First-principles data

We ran r2SCAN+rVV10 on CrV2I6 (space group C2/m) and found that its calculated band gap is 0.5 eV.
When PON (space group Pmn21) is calculated with DFT-r2SCAN, the bulk modulus is 92 GPa. Measurements on PON (cristobalite-type, I-42d) find a bulk modulus of 83 GPa (298 K, nonhydrostatic compression, Birch-Murnaghan fit spanning a subtle transition at 12-20 GPa, synchrotron X-ray diffraction).
When Si5O(PO4)6 (space group R-3) is calculated with DD-r2SCANH, the calculated band gap is 10.6 eV.
When LiNbO3-type MgSnO3 is calculated with DFT-r2SCAN, the magnetic moment is 0.0 μB per atom.
We ran DFT-r2SCAN on Ac3NS3 (space group P63/m) and found that its formation energy is -2.2 eV per atom.
When TaBr4 (space group C2/m) is calculated with r2SCAN+rVV10, the density is 5.81 g/cm³, the energy above competing phases is 3 meV/atom and the cohesive energy is 3.89 eV/atom. Experiment gives TaBr4 (orthorhombic) a density of 5.9 g/cm³ (X-ray density).
When LiMnF3 (space group R3c) is calculated with r2SCAN+U, the magnetic moment is 0.0 μB per atom.
When Ba2LaTaO6 (space group Fm-3m) is calculated with DFT-r2SCAN, the magnetic moment is 0.0 μB per atom.
When RbFe2F7 (space group P4/mmm) is calculated with r2SCAN+U, the largest atomic moment is 4.03 μB, the magnetisation is 0.00 T and the lead of parallel spins over the best other order is -139 meV per magnetic atom.
We ran DD-r2SCANH on Na5VO4(SO4) (space group P21) and found that its excess of the least direct gap over the band gap by DD-r2SCANH is 0.00 eV.
When K2Hg5Cl12 (space group F-43m) is calculated with r2SCAN+rVV10, the density is 3.90 g/cm³, the energy above competing phases is 201 meV/atom and the cohesive energy is 2.07 eV/atom.
When BaCo2O3(CO3) (space group P-3) is calculated with r2SCAN+U, the volume is 12 Å³ per atom.
When Bi2ScO4Br (space group P4/mmm) is calculated with vdW-DF-cx, the magnetic moment is 0.0 μB per atom.
When Mn8Ni5Rh3 (space group Pm-3m) is calculated with DFT-r2SCAN, the formation energy is -0.4 eV per atom.
When Ca6WMoO12 (space group R-3) is calculated with DFT-HSE06, the calculated band gap is 4.2 eV.
When AgTaI6 (space group C2/c) is calculated with r2SCAN+rVV10, the magnetic moment is 0.0 μB per atom.
When LaGdRhTe3 (space group Cmcm) is calculated with DFT-r2SCAN, the density is 7.63 g/cm³, the energy above competing phases is 107 meV/atom, the cohesive energy is 4.74 eV/atom and the states at Fermi level is 0.56 per eV per atom.
When Ca7Sb3ON (space group I4mm) is calculated with diffusion Monte Carlo on cohesion (with LDA's fixed nodes, against r2SCAN+rVV10), the correction by diffusion Monte Carlo to the cohesive energy is -0.39 eV per atom.
When CaAg3Fe4O12 (space group Im-3) is calculated with DFT-r2SCAN, the largest atomic moment is 3.13 μB, the magnetisation is 0.76 T, the size of the spin polarisation at Fermi level is 12 % and the lead of parallel spins over the best other order is 38.6 meV per magnetic atom.
We ran PBEsol+DMFT at 600 K with a fixed double counting on KMn2P2 (space group I4/mmm) (double counting: fixed, kelvin: 600) and found that its magnetic ions' share of the states at the poorer edge of the gap by DMFT, taken as 0 if there is no gap or a wide band sets it is 0.0 %.
When cubic perovskite TlMnCl3 (space group Pm-3m) is calculated with r2SCAN+rVV10, the density is 4.96 g/cm³, the energy above competing phases is 7 meV/atom and the cohesive energy is 3.47 eV/atom. When TlMnCl3 (phase not stated) is measured, the density is 4.856 g/cm³ (298 K, from lattice constants).
We ran DFT-r2SCAN on SrPbUO6 (space group P21) (no spin) and found that its calculated band gap is 2.1 eV.
We ran DFT-r2SCAN on LaMgSb (space group P4/nmm) and found that its largest atomic moment is 0.09 μB, its magnetisation is 0.06 T, its size of the spin polarisation at Fermi level is 7 % and its lead of parallel spins over the best other order is 9 meV per magnetic atom.
When K3Pd(CN)3 (space group P-62m) is calculated with DFT-r2SCAN, the formation energy is -0.4 eV per atom.
We ran DFT-r2SCAN on SrCaTiO4 (space group Cmcm) and found that its calculated least direct gap is 4.57 eV.
When manganite (MnO(OH)) is calculated with DFT-r2SCAN, the density is 4.32 g/cm³, the energy above competing phases is -25 meV/atom and the cohesive energy is 4.52 eV/atom. Experiment gives it a density of 4.3 g/cm³ (manganite (γ)).
When RbNaCu2O4 (space group P21/m) is calculated with r2SCAN+rVV10, the volume is 16 Å³ per atom.
We ran DFT-r2SCAN on PmZnSbO (space group P4/nmm) (remark: 4f moments left out) and found that its magnetic moment is 0.0 μB per atom.
When CuMnOF2 (space group C2) is calculated with r2SCAN+rVV10, the volume is 12 Å³ per atom.
When Zr3Ni3SnGe2 (space group I-4m2) (no spin) is calculated with DFT-r2SCAN, the formation energy is -0.8 eV per atom.
We ran DFT-r2SCAN on Cr2Ir3B4 (space group Cmmm) and found that its bulk modulus is 280 GPa.
When CaHfF6 (space group Fm-3m) is calculated with PBE0, the calculated least direct gap is 10.28 eV, the density is 3.56 g/cm³ and the energy above competing phases is -39 meV/atom.